First-principles data

PBEsol+SOC run on tetragonal Co₅MoSi₄ [P4/mmm, tetragonal] finished: mean density of states in a window of roughly ±0.2 eV centred on EF = 0.685 states/eV per atom, largest single-site spin moment (m_max) = 0.475 μ_B, maximum magnitude of the site-projected orbital moment = 0.012 μ_B
r2SCAN meta-GGA run on η-Sn₄Au [Ccce, orthorhombic], +3% [010] uniaxial strain, lateral dimensions fixed finished: average nearest-neighbor distance ⟨dNN⟩ = 2.903 Å, minimum first-shell distance around Sn = 2.903 Å, distance from Sn to its farthest first-shell neighbor = 3.124 Å
PBEsol+DMFT run on orthorhombic ordered MnSe₀.₅Te₀.₅ [Pmmn, orthorhombic] (remark: not the ground state) finished: largest lasting magnetic moment of any d shell in the paramagnetic regime = 4.421 μ_B, maximum equal-time d-shell moment = 4.468 μ_B
rev-vdW-DF2 run on tetragonal SnH₈ [I-4m2, tetragonal], at a pressure of 1 GPa (remark: doubtful) finished: hole effective mass mh* harmonically averaged over directions = 1.824 mₑ